According to RPBE//rev-vdW-DF2, the reaction CH2C(CH)NCH* → CHC(CH)NCH* + H* on Si-terminated CoSi2(111) has a transition-state energy relative to the adsorbed reactant of 0.98 eV.

At the PBE0-D3(BJ)//ωB97X-D3(BJ) level, the gas-phase ion-pair formation e⁻ + AlCl3(PMe3) → AlCl3⁻ + PMe3⁺ + e⁻ (remark: not checked against measurements) shows a thermodynamic threshold energy at 0 K of 7.83 eV.

At the rev-vdW-DF2 level, the band of the umbrella of CH3 bonded to C (one mode per cell) at the reacting site after the step OH* + EtSH → SEt* + H2O on hydroxylated m-HfO2(-111) with 2.3 terminal and 2.3 bridging OH groups per nm² (lateral cell size 1.3 nm²) (remark: such values missed their lab check in r2SCAN+rVV10; the product may have lower forms) shows a harmonic vibrational frequency of 1338 1/cm.

According to ωB97M-V//ωB97X-D3(BJ), the gas-phase ion-pair formation e⁻ + SbFCl → SbCl⁺ + F⁻ + e⁻ (remark: not checked against measurements) has a thermodynamic threshold energy at 0 K of 9.37 eV.

At the rev-vdW-DF2 level, the activated complex for hydrogen diffusion into the silicon-terminated (011) face of IrSi (axes b < a < c, 1.3 H atoms/nm², between its most stable site up to 2.15 Å deep and that 2.15 to 4.3 Å deep) (remark: a whole plane shifted sideways, so it may depend on the slab's size) shows a maximal displacement magnitude among host atoms of 0.46 angstrom and an energy cost of distorting the host lattice of 0.37 eV.

At the r²SCAN+rVV10 level, a vacuum-separated Hf0.5Zr0.5O2 (001) slab containing 12 cation planes and constructed from the non-centrosymmetric orthorhombic structure (space group Pca2_1) (c-axis polarization, plane-by-plane Hf/Zr alternation, 1×2 surface supercell, 1 extra O²⁻ on the positive surface and as many missing from the negative surface per 53 Å²) (remark: not checked against measurements) shows a mean cation–O bond length for 2-coordinate O on the negatively polarized surface of 1.97 angstrom, an average Bader charge of O bonded to 2 cations at the negative polar face of -1.23 e, a mean cation–O bond length for 3-coordinate O on the negatively polarized surface of 2.15 angstrom and an average Bader charge of O bonded to 3 cations at the negative polar face of -1.35 e.

According to r²SCAN+rVV10, perovskite LaAlO3 (stress-free, space group Imma) (remark: not checked against measurements; its symmetry isn't settled) has an average La bond length of 2.650 angstrom, a shortest La–ligand distance of 2.500 angstrom, an effective coordination number (ECN) of lanthanum of 11.4, a largest La displacement magnitude u_max from ideal positions of 0.00 angstrom, an average Al bond length of 1.896 angstrom and a shortest Al–ligand distance of 1.896 angstrom.

At the harmonic transition-state theory on optB88-vdW//rev-vdW-DF2 level, the reaction Al(Me-amd)Cl2* → AlCl2* + Me-amd* on Al-terminated RuAl(100) (Me-amd: N,N'-dimethylacetamidinate) (remark: the same calculation in rev-vdW-DF2 missed its lab check on barriers) shows a log10(kf/s⁻¹) at 200 °C of -1.0, a log10(kf/s⁻¹) at 300 °C of 1.7, a log10(kf/s⁻¹) at 400 °C of 3.6, a common logarithm of the rate constant of the back reaction in s⁻¹ per site, at 300 °C and unit coverages of 4.3 and a reactive sticking coefficient at 300 °C (log10) of 0.0.

According to ωB97M-V//ωB97X-D3(BJ), OH⁺ formation by elimination of neutral GaH2 from gas-phase GaH2(OH)⁺ (remark: not checked against measurements) has a dissociation energy at 0 K of 7.10 eV.

At the TASK level, near-interfacial V_O in an amorphous Al2O3/InGaZn4O7 bilayer, both layers amorphous (4.1 Å from interface 1 in a-Al2O3, coordinated by 3 Al) (remark: one site in one model; shallow levels aren't counted; the defect moves or rebonds away from this site; a lower structure may be missing) shows a thermodynamically stable charge state for all Fermi levels in the gap of amorphous InGaZn4O7 of 2 e.

According to HSE06 ΔSCF on r²SCAN geometries, a Ge–C defect pair (Ge(In)–C(O)) in c-In2O3 (charge +3, on the In site with 6 O at 2.13 to 2.23 Å, atom: O with 1 C at 1.30 Å and 1 In at 2.19 Å, 1.3 Å from the defect) (remark: such values missed their lab check) has a binding-energy shift of the O 1s photoemission peak from its position in the defect-free material of 3.94 eV.

At the transition-state theory on HSE06-D3(BJ)//r²SCAN+rVV10 level, the reaction SiCl3CH3(g) → SiCl2CH3* + Cl* (dissociative adsorption; SiCl2CH3 goes to the C atom and Cl to the Si atom) at an atom of a step's edge and the lower terrace's nearest (bare C and bare Si) on otherwise H-covered 4H-SiC(0001) with bilayer steps (2.62 nm² cell) (remark: r2SCAN+rVV10 missed its lab check on barriers) shows a decadic logarithm of the rate per available site in 1/s, from the gas phase over the barrier, at 1 Torr and 1100 °C of 2.9, a decadic logarithm of the rate per available site in 1/s, from the gas phase over the barrier, at 1 Torr and 1350 °C of 2.6, a decadic logarithm of the rate per available site in 1/s, from the gas phase over the barrier, at 1 Torr and 1600 °C of 2.4, a log10(k/s⁻¹) from the adsorbed state at 1100 °C of 11.5, a log10(k/s⁻¹) from the adsorbed state at 1350 °C of 11.6 and a log10(k/s⁻¹) from the adsorbed state at 1600 °C of 11.6.

According to RPBE-D3//r²SCAN+rVV10, AlCl3 adsorbed on fluorinated hexagonal La2O3(0001), with 15.0 F per nm² (molecular adsorbate, areal density 0.83 nm⁻²) (remark: not checked against measurements; one of several forms of this termination; counts from the monomer, though the vapour can be largely dimers; the surface is metastable, as it has a lower form; a bond of the surface opens) has an E_ads (negative for stable adsorption) of -1.87 eV.

According to HSE06 on r²SCAN geometries, heavily carbon-doped silicon (Fd-3m, 3.12% of sites substituted, 1.5×10²¹ cm⁻³) (neutral dopants in a periodic supercell, undoped r2SCAN lattice parameters, without SOC) (remark: not checked against measurements) has a conduction band velocity normalized to the undoped band's at the level one electron per dopant would reach (corrected for the dopant array's band folding) of 0.96, an unfolded conduction-band spectral weight at the Fermi level expected for one electron per dopant of 93 %, a C-projected weight of the conduction band at the EF expected for one electron per dopant of 2.9 % and a projection of the pristine host conduction band onto the atom the dopant replaces, at the Fermi energy assuming one electron per dopant of 3.1 %.

At the LAK on r²SCAN geometries level, an O atom (bonded to 2 Ga and 1 Zn; 3.32 Å from the defect) at an O vacancy holding one H (charge -1; as H on metal; the missing O was bonded to 1 In and 2 Zn; nearest metals Zn at 1.9 Å, In at 2.2 Å, Zn at 2.4 Å, Ga at 3.0 Å and Zn at 3.5 Å) in amorphous InGaZnO4 (remark: such values missed their lab check; a learned potential made the glass; metals trap two of the electrons, and in HSE06 such forms are almost never as stable as charge +1) shows a NQCC C_Q for ¹⁷O of 5.66 MHz.

At the B2GP-PLYP-D3(BJ)//ωB97X-D3(BJ) level, the gas-phase dissociative electron attachment e⁻ + ZrHF3 → ZrF3⁻ + H (remark: not checked against measurements) shows a thermodynamic threshold energy at 0 K of 2.04 eV.